According to PBEsol, Ca2SSe (R-3m) (-1.5% biaxial strain in the (0001) plane) has a lowest q = 0 optical phonon frequency ν<sub>opt</sub> (minus sign if imaginary) of 152.3 cm^-1, a one-third of the trace of the high-frequency dielectric tensor of 5.610, an isotropic average of the lattice thermal conductivity tensor at 300 K of 11.30 W m⁻¹ K⁻¹, a lattice thermal conductivity perpendicular to the c axis at 300 K of 11.41 W m⁻¹ K⁻¹, a c-axis lattice thermal conductivity at 300 K of 11.09 W m⁻¹ K⁻¹ and a Tr(κ<sub>L</sub>)/3 at 300 K with zero isotopic mass variance of 12.05 W m⁻¹ K⁻¹.
According to HSE06, Na<sub>4</sub>H<sub>2</sub>O<sub>2</sub>BrCl (Pm) (-3% uniaxial strain along [010], other dimensions held) has a lowest q = 0 optical phonon frequency ν<sub>opt</sub> (minus sign if imaginary) of 66.82 cm^-1.
According to EAM (force field), TaW4 (R-3m) (+2% biaxial strain in the (11-20) plane, other dimensions held) has a lowest q = 0 optical phonon frequency ν<sub>opt</sub> (minus sign if imaginary) of 130.1 cm^-1.
According to PET-OMAD-S (machine-learned potential), HgGePAs (I2<sub>1</sub>2<sub>1</sub>2<sub>1</sub>) has a lowest q = 0 optical phonon frequency ν<sub>opt</sub> (minus sign if imaginary) of 25.72 cm^-1, an isotropic average of the lattice thermal conductivity tensor at 300 K of 1.998 W m⁻¹ K⁻¹ and a Tr(κ<sub>L</sub>)/3 at 300 K with zero isotopic mass variance of 2.010 W m⁻¹ K⁻¹.
At the PET-OMat-S (machine-learned potential) level, NbCoSi (F-43m) shows a lowest q = 0 optical phonon frequency ν<sub>opt</sub> (minus sign if imaginary) of 275.9 cm^-1, an isotropic average of the lattice thermal conductivity tensor at 300 K of 30.42 W m⁻¹ K⁻¹ and a Tr(κ<sub>L</sub>)/3 at 300 K with zero isotopic mass variance of 30.60 W m⁻¹ K⁻¹.
At the rVV10 level, Zr<sub>3</sub>Se<sub>4</sub>Te<sub>2</sub> (P3m1) shows a lowest q = 0 optical phonon frequency ν<sub>opt</sub> (minus sign if imaginary) of 20.34 cm^-1.
At the PBEsol level, CaSn<sub>2</sub>Sb (P4/mmm) shows a lowest q = 0 optical phonon frequency ν<sub>opt</sub> (minus sign if imaginary) of 56.92 cm^-1.
At the r2SCAN level, RbTlCuAuI<sub>4</sub> (C2) (+1% uniaxial strain along [100]) shows a lowest q = 0 optical phonon frequency ν<sub>opt</sub> (minus sign if imaginary) of 19.20 cm^-1.
According to HSE06, Y<sub>2</sub>Co<sub>2</sub>Te (P-6m2) (remark: doubtful) has a lowest q = 0 optical phonon frequency ν<sub>opt</sub> (minus sign if imaginary) of -289.8 cm^-1.
At the PBEsol level, Hf<sub>4</sub>NbWAl<sub>6</sub> (C2/m) shows a lowest q = 0 optical phonon frequency ν<sub>opt</sub> (minus sign if imaginary) of -38.34 cm^-1.
According to PBEsol, ordered AlAs<sub>0.5</sub>Sb<sub>0.5</sub> (P-4m2) (-2.4% biaxial strain in the (001) plane) has a lowest q = 0 optical phonon frequency ν<sub>opt</sub> (minus sign if imaginary) of 69.36 cm^-1, an isotropic average of the lattice thermal conductivity tensor at 300 K of 35.15 W m⁻¹ K⁻¹, a lattice thermal conductivity perpendicular to the c axis at 300 K of 35.49 W m⁻¹ K⁻¹, a c-axis lattice thermal conductivity at 300 K of 34.46 W m⁻¹ K⁻¹ and a Tr(κ<sub>L</sub>)/3 at 300 K with zero isotopic mass variance of 35.70 W m⁻¹ K⁻¹.
According to r2SCAN, ordered SrRu<sub>2</sub>SiAs<sub>0.5</sub>P<sub>0.5</sub> (Amm2) has a lowest q = 0 optical phonon frequency ν<sub>opt</sub> (minus sign if imaginary) of 116.2 cm^-1.
At the PBEsol level, BaCu<sub>2</sub>GeSe<sub>4</sub> (I222) shows a lowest q = 0 optical phonon frequency ν<sub>opt</sub> (minus sign if imaginary) of -37.43 cm^-1.
According to SevenNet-0 (machine-learned potential), Ag<sub>2</sub>HgGeS<sub>3</sub>Te (Cm) (+3% biaxial strain in the (001) plane) has a lowest q = 0 optical phonon frequency ν<sub>opt</sub> (minus sign if imaginary) of 21.96 cm^-1.
At the PBEsol level, SrCdSi (I-4m2) shows a lowest q = 0 optical phonon frequency ν<sub>opt</sub> (minus sign if imaginary) of 76.42 cm^-1, an ab-plane electron-phonon resistivity at 300 K of 53.37 micro-ohm cm, a phonon-limited electrical resistivity ρ<sub>c</sub> at 300 K of 94.27 micro-ohm cm, an electron-phonon interaction constant lambda of 0.513 and an electron MFP at 300 K of 3.899 nm.
According to rVV10, AgCN (R3m) has a lowest q = 0 optical phonon frequency ν<sub>opt</sub> (minus sign if imaginary) of 130.5 cm^-1.
According to r2SCAN, chalcopyrite CuInSe<sub>2</sub> (at 2 GPa) has a lowest q = 0 optical phonon frequency ν<sub>opt</sub> (minus sign if imaginary) of 54.50 cm^-1, an isotropic average of the lattice thermal conductivity tensor at 300 K of 7.740 W m⁻¹ K⁻¹, a lattice thermal conductivity perpendicular to the c axis at 300 K of 7.723 W m⁻¹ K⁻¹, a c-axis lattice thermal conductivity at 300 K of 7.774 W m⁻¹ K⁻¹ and a Tr(κ<sub>L</sub>)/3 at 300 K with zero isotopic mass variance of 7.802 W m⁻¹ K⁻¹. Experiment gives CuInSe2 (I-42d) at ambient pressure a thermal conductivity of 0.086 W/(cm K) (273 K) and a thermal conductivity of 3.7 W/(m K) (298 K). Experiment gives CuInSe2 (chalcopyrite, I-42d) at ambient pressure a thermal conductivity of 0.086 W/(cm K).
According to MACE-MPA-0 (machine-learned potential), SrLaAuS<sub>3</sub> (Cmcm) (on the lattice of SrYAuS3) has a lowest q = 0 optical phonon frequency ν<sub>opt</sub> (minus sign if imaginary) of 38.50 cm^-1.
At the PBEsol level, Cd<sub>3</sub>PBrI<sub>2</sub> (Pm) shows a lowest q = 0 optical phonon frequency ν<sub>opt</sub> (minus sign if imaginary) of 23.62 cm^-1.
At the HSE06 level, Nb<sub>2</sub>Al (I4/mmm) shows a lowest q = 0 optical phonon frequency ν<sub>opt</sub> (minus sign if imaginary) of 154.3 cm^-1.
At the HSE06 level, ordered Co<sub>2</sub>NiAl<sub>0.5</sub>In<sub>2.5</sub> (I4/mmm) shows a lowest q = 0 optical phonon frequency ν<sub>opt</sub> (minus sign if imaginary) of 88.99 cm^-1.
At the HSE06 level, IrCuAl4 (C2/m) shows a lowest q = 0 optical phonon frequency ν<sub>opt</sub> (minus sign if imaginary) of 104.4 cm^-1.
According to r2SCAN, Ti<sub>4</sub>RhPd (P4/mmm) (-2% biaxial strain in the (001) plane) has a lowest q = 0 optical phonon frequency ν<sub>opt</sub> (minus sign if imaginary) of 99.99 cm^-1.
According to MACE-MPA-0 (machine-learned potential), VNbC2 (Pmm2) has a lowest q = 0 optical phonon frequency ν<sub>opt</sub> (minus sign if imaginary) of 133.1 cm^-1.